DFT results

r²SCAN gives the (110) surface plane of monoclinic MgP₂O₆ in C2/c, monoclinic an ionization energy of 7.81 eV.
r²SCAN gives the (110) surface plane of chalcopyrite BeGeN₂ an ionization energy of 6.19 eV.
r²SCAN gives the (111) surface of PtIn6Ga2O8 in Fm-3m an ionization energy of 5.42 eV.
r2SCAN+rVV10 predicts that the (0001) surface plane of trigonal Mg₂Al₂TeSe₄ in P3̄m1, trigonal has an ionization energy of 3.96 eV.
r²SCAN predicts that the (201) surface plane of α-SrTa₂O₆ has an ionization energy of 6.01 eV.
r²SCAN predicts that the (201̄) surface plane of monoclinic Y₄Ga₂O₉ in P2₁/c, monoclinic has an ionization energy of 5.52 eV.
r2SCAN+rVV10 gives the (120) surface plane of orthorhombic ordered Ga₀.₅Al₀.₅N in Pna2₁, orthorhombic an ionization energy of 5.87 eV.
r2SCAN+rVV10 predicts that the (001) surface of Tl2CeSe3 in P21/m has an ionization energy of 4.95 eV.
r²SCAN gives the (010) surface plane of monoclinic Mg₂SnGeN₄ in Pc, monoclinic an ionization energy of 5.15 eV.
r²SCAN predicts that the (101) surface of Ba3GeO5 in I4/mcm has an ionization energy of 4.31 eV.
r2SCAN+U gives the (10-11) surface of CaNi2F6 in P-31m an ionization energy of 7.64 eV.
r²SCAN predicts that the (201) surface plane of orthorhombic Ca₂PtO₄ in Cmmm, orthorhombic has an ionization energy of 4.17 eV.
r²SCAN predicts that the (102) surface plane of tetragonal ordered Mg₀.₇₅Hg₀.₂₅Te in I4̄2m, tetragonal has an ionization energy of 5.84 eV.
r2SCAN+rVV10 gives the (101) surface plane of tetragonal Zn₂GeTe₄ in I4̄2m, tetragonal an ionization energy of 5.39 eV.
r2SCAN+rVV10 predicts that the (210) surface of BaSeO4 in Pnma has an ionization energy of 7.59 eV.
r²SCAN gives the (111̄) surface plane of monoclinic Mg₂TiO₄ in C2/m, monoclinic an ionization energy of 5.93 eV.